DFT results

Within TASK, an O vacancy plus F close to the interface between monoclinic-phase HfO$_2$(001) and amorphous SiO$_2$ (distance from interface 1 into the amorphous SiO$_2$: 2.0 Å) (remark: one site in one model; a metastable level in HSE06; the passivant doesn't stay bonded at the defect; the same calculation in HSE06 missed its lab check) is found to have a (0/-1) charge transition level above the VBM of monoclinic HfO$_2$ of 2.63 eV.